First-principles data

Calculations on a C atom (bonded to H, 2 C and Co; one of 5 alike) of intact adsorbed CoCp(CO)2 on bare W(110) surface (coverage 0.88 per nm²) with r2SCAN on r2SCAN+rVV10 geometries (remark: at best metastable, as a reacted form is lower) yield a C Bader charge (ground state) of -0.14 e, a QTAIM charge of C in the presence of the core hole, including the hole's charge of -1.25 e, an increase in the adsorbate's Bader electron population with the core hole (an overestimate of the charge transfer) of 0.76 and a spread of the C 1s initial-state shifts across like atoms (highest minus lowest) of 0.20 eV.
With r2SCAN-D4//ωB97X-D3(BJ), we obtain for the gas-phase dissociation LaCl2(NHtBu) → LaCl(NHtBu) + Cl (remark: not checked against measurements) a bond strength (BDE, 0 K) of 5.28 eV.
With r2SCAN+rVV10, we obtain for layered hexagonal (held flat) AlN with Ca on 16.7% of the cation sites and Zr on 16.7% of the cation sites (clamped to the wurtzite phase's (0001) plane at +3% biaxial strain, one quasi-random Al32Ca8Zr8N48 cell) (remark: not checked against measurements) a ΔE vs. wurtzite film of 150.8 meV per formula unit.
Calculations on a Zr atom (bonded to 1 H at 2.05 Å and 6 O at 2.05 to 2.42 Å; bonded to the added H; 1.4 Å into the orthorhombic Hf0.5Zr0.5O2 from the interface) at an O vacancy with added H (charge +1; 0.4 Å into the orthorhombic Hf0.5Zr0.5O2 from the interface) in a stack of orthorhombic Hf0.5Zr0.5O2(100) on amorphous SiO2 with HSE06 ΔSCF (remark: atoms' shifts narrowly missed their lab check; one small model of the interface; the alloy is an ordered stand-in; includes a wider rearrangement of the stack) yield an E_B(Zr 3d, with defect) − E_B(Zr 3d, same atom without defect) of 0.29 eV.